Computed values

| Compound | Space group | System | Method | Remark | Result |
|---|---|---|---|---|---|
| wurtzite ZnO doped with 25% Be on the cation sites | - | (0001) film, equibiaxial strain +2%, one SQS realization, cell contents Zn36Be12O48 | HSE06 on r2SCAN+rVV10 geometries | this method missed its lab check | calculated energy band gap (counting any defect levels) 3.40 eV |
| the gas-phase ion-pair formation e⁻ + Ga(OEt)3 → Ga(OEt)2⁻ + OEt⁺ (rearranged) + e⁻ | - | - | ωB97M-V//ωB97X-D3(BJ) | not checked against measurements | thermochemical onset at 0 K 7.65 eV |
| RhCp adsorbed on Si-terminated MnP-type RhSi(011) (axes b < a < c) | - | - | optB88-vdW//rev-vdW-DF2 | the same calculation in rev-vdW-DF2 missed its lab check | formation energy, ΔE_form, using solid Rh, CH4 gas and H2 gas as references 4.45 eV |
| monoclinic HfO2 | P21/c | Si_Hf–Al_Hf pair, q = -1, point group C1 | HSE06 at r2SCAN's lattice | - | interatomic distance d_Si–O from the defect Si, averaged over 4 adjacent O atoms 1.656 angstrom |
| vapor-phase elimination of atomic I from TaI5 to give TaI4 | - | - | ωB97M-V//ωB97X-D3(BJ) | not checked against measurements | D_0 1.67 eV |
| clean Co(0001) | - | reaction CoCp2 → Co(C5H5)* + C5H5* (CoCp2 = bis(cyclopentadienyl)cobalt) at a full inhibitor layer of aniline (bound by aniline → C6H6N* + ½ H2; 2.0 per nm²), 10 Pa gas pressure, 1.47 nm² cell | transition-state theory on r2SCAN+rVV10 | not checked against measurements; a surface atom is drawn up, over an unknown barrier; an upper limit; from a constrained structure, not a true saddle; the true top may be higher; with estimated vibrations | log10 of the prefactor of the reaction from the adsorbed state in s⁻¹ at 250 °C 11.2; log10 of the rate constant from the adsorbed state in s⁻¹ at 250 °C -11.4 |
| amorphous mixed oxide of indium, gallium and zinc in the atomic proportions 4:1:1 | - | In atom (bonded to 5 O and 1 H; to 6 O without the defect; 1.97 Å from the defect) at an O vacancy holding one H (charge -1; as H on metal; the missing O was bonded to 4 In; nearest metals Ga at 1.7 Å, In at 1.7 Å, In at 1.8 Å, In at 3.2 Å and Zn at 3.6 Å) | HSE06 on r2SCAN geometries | such values missed their lab check, which had only other elements; a learned potential made the glass; it may ionize in a larger cell; metals trap two of the electrons, and in HSE06 such forms are almost never as stable as charge +1 | C_Q(¹¹⁵In) -196 MHz |
| gas-phase reaction Cu(hfac)2(NCMe) → Cu(hfac)2 + MeCN | - | NCMe: acetonitrile, hfac: hexafluoroacetylacetonato | a collision-limit estimate on ωB97M(2)//PBE0-D3(BJ) | not checked against measurements | upper-limit estimate of log10(k∞ / s⁻¹) at T = 200 °C 12.3 |
| ZrCl2 + Br⁻ channel of DEA to gaseous ZrCl2Br | - | - | B2GP-PLYP-D3(BJ)//ωB97X-D3(BJ) | not checked against measurements | thermochemical onset at 0 K 1.42 eV |
| interstitial-type H defect near the boundary of non-crystalline Al2O3 on non-crystalline InGaZn4O7 | - | depth 1.1 Å in a-Al2O3 from interface 1, 1 O bonds at charge +1, 1 Ga + 1 Zn bonds at charge -1, Fermi level at the a-InGaZn4O7 valence-band maximum, referenced to H2 molecules | DFT-HSE06 | one site in one model; its depth differs with its charge; not checked against measurements | defect formation energy in charge state -1 4.12 eV |
| amorphous InGaZnO4 (a-InGaZnO4) | - | O atom (bonded to 1 In, 1 Ga and 1 Zn; 3.98 Å from the defect) at an O vacancy holding one H (charge -1; as H on metal; the missing O was bonded to 2 In and 1 Zn; nearest metals In at 2.0 Å, In at 2.1 Å, Zn at 2.4 Å, Ga at 2.8 Å and Ga at 2.9 Å) | LAK on r2SCAN geometries | such values missed their lab check; a learned potential made the glass; metals trap two of the electrons, and in HSE06 such forms are almost never as stable as charge +1 | electric quadrupole coupling constant C_Q of the O-17 nucleus 4.11 MHz |
| Si | - | Sn_Si–N_Si pair, charge 0, spin 1/2, about C3v symmetry, nucleus: Si with 4 Si at 2.35 to 2.36 Å, 6.0 Å from the atom with the most spin, mean of 3 alike | PBEsol on HSE06 geometries | - | spin-up minus spin-down electron count in the atom's Voronoi cell 0.015 electrons |
| α-cristobalite SiO2(101) with 4.9 F per nm² | - | etch step (*O)3SiF + HF(g) + H2O(g) → (*O)2SiF2 + *OH + H2O(g) (HF breaking the Si-O back bond, with H2O as the proton's relay), 1.63 nm² cell | transition-state theory on HSE06-D3(BJ)//r2SCAN+rVV10 with a ωB97M-V cluster correction | r2SCAN+rVV10 missed its lab check on barriers; a lower path may exist | log10 of the forward rate constant (s⁻¹) at 25 °C, starting from the adsorbed reactant -5.2; log10 of the forward rate constant (s⁻¹) at 250 °C, starting from the adsorbed reactant 1.7; log10 of the forward rate constant (s⁻¹) at 600 °C, starting from the adsorbed reactant 5.3 |
| pristine Ru(0001) compared to a-SiO2 with a surface OH density of 4.1 per nm² | - | initial uptake of pentakis(dimethylamido)tantalum after the inhibitor (dimethylamino)trimethylsilane (100 Pa; a layer with a one-molecule gap in each cell wherever it stays), precursor partial pressure 10 Pa | transition-state theory on rev-vdW-DF2//r2SCAN+rVV10 (no better than guessing on published processes) | this method missed its lab check on sticking probabilities; first steps on ideal surfaces, not a film's selectivity; one patch of a glass that a learned potential made; the slab has a lower form; this approach missed its lab check on selectivity; uptake on Ru(0001) may be too high; uptake on SiO2 may be too high | log10 uptake rate on Ru(0001) minus log10 uptake rate on SiO2 at 150 °C 7.1; log10 uptake rate on Ru(0001) minus log10 uptake rate on SiO2 at 250 °C 5.4 |
| hydrolytic Si–N scission by liquid H2O in a Si(NH2)3-N(SiH3)2 cluster representing silicon nitride | - | associative mechanism, in pure water, 3 extra water molecules treated explicitly | r2SCAN-D4/SMD//B3LYP-D4 | this method missed its lab check; the change with temperature is unreliable; probably overstates the barrier, as another protonated group would leave first; ωB97M-V's Si-N barriers are far below those from measured etch rates | common logarithm of the transition-state theory (TST) rate per bond per second in pure water at 80 °C -0.2; common logarithm of the transition-state theory (TST) rate per bond per second in pure water at 160 °C 1.5 |
| single Cu adatom on W(110) covered by one pseudomorphic Pt layer | - | - | r2SCAN+rVV10 | the added element's arrangement is assumed | shortest interatomic distance to Pt at the equilibrium adsorption site (lowest in energy) 2.47 angstrom; Δz from the clean surface's topmost atom, at the most stable binding site 1.78 angstrom; Bader charge at the preferred adsorption site 0.21 e; absolute value of the Hirshfeld-projected spin moment on the adatom, most stable site 0.00 μB |
| a-Al2O3 (7.2 OH/nm²) | - | reaction C8H17S* → C8H16 + SH* at a full inhibitor layer of 1-octanethiol (bound by OctSH + OH* → C8H17S* + H2O; 4.5 per nm²), 1.11 nm² supercell | transition-state theory on rev-vdW-DF2//r2SCAN+rVV10 | r2SCAN+rVV10 missed its lab check on layers' densities and losses; one patch of a glass that a learned potential made; the slab has a lower form; with estimated vibrations | decadic logarithm of the rate constant for the forward step in s⁻¹ at 250 °C -6.4 |
| β-Si3N4(0001) functionalized with NH2 at 6.0/nm² and NH at 6.0/nm² | - | band of the C-H stretch of CH3 bonded to N (the highest in wavenumber of 3 such; 3 modes per cell) at the reacting site after the step N-H* + Hf(NMe2)4 → N-Hf(NMe2)3* + HNMe2, cell area 1.5 nm² | DFT-PBEsol | the product may have lower forms | average length of the stretching bonds 1.103 angstrom |
| gas-phase reaction SeI2⁻ → SeI + I⁻ | - | - | ωB97M-V//ωB97X-D3(BJ) | not checked against measurements | energy change on dissociation at 0 K 0.91 eV |
| tetragonal (P42/nmc) Hf0.5Zr0.5O2 with Y on 6.25% of the cation sites, Ce on 3.12% of the cation sites and compensating vacancies on 1.56% of the O sites | - | stress-free, one quasi-random Zr15Hf14Y2CeO63 cell | DFT-r2SCAN | not checked against measurements; the tetragonal cell is distorted, and is tetragonal only on average | ⟨ε∞⟩ 4.92 |
| Au | Fm-3m | point defect Sn_Au | PBEsol + defect scattering theory | - | Δρ0/c in the dilute limit 3.24 μΩ cm per at.% |
| gas-phase dissociation AlMe(vinyl) → AlMe + C2H3 | - | - | PBE0-D3(BJ)//ωB97X-D3(BJ) | not checked against measurements | D_0 2.31 eV |
| vapor-phase elimination of atomic O from ScO(OH) to give Sc(OH) | - | - | r2SCAN-D4//ωB97X-D3(BJ) | not checked against measurements | D_0 6.96 eV |
| aqueous GeH(GeH3)2-SiH3 + HF reaction (Ge–Si cleavage, SiGe cluster model) | - | 1 M etchant, +3 explicit H2O, direct reaction, no adduct formed | ωB97M-V/SMD//B3LYP-D4 | this method missed its lab check | E_elec(RC) rel. to isolated reactants -23.6 kJ mol⁻¹; electronic energy of the transition state relative to the separated reactants (Ge-F forms, Ge-Si breaks and H transfer) 156.3 kJ/mol; electronic energy of the post-reaction complex with respect to the separated reactants -21.5 kJ mol⁻¹ |